Calculated properties

Crystal, Theory, Remark, Result
dissociation of adsorbed SiH₃OCH(CH₃)₂ into adsorbed SiH₂OCH(CH₃)₂ and H on Si/Ti-terminated C54 TiSi₂(131) (a < b < c setting), harmonic transition-state theory on rev-vdW-DF2, this method missed its lab check on barriers, log10 of the backward rate constant in site⁻¹ s⁻¹ at 300 °C and unit coverages 8.2; log10 of the probability of reaction per surface impingement from the gas at 300 °C 0.0
"transfer of PF₃ from adsorbed Rh(PF₃) to the Rh(100) surface, leaving a Rh adatom", harmonic transition-state theory on RPBE//rev-vdW-DF2, the saddle is mainly another motion than the bond's breaking, log10 of the backward rate constant in site⁻¹ s⁻¹ at 300 °C and unit coverages 9.2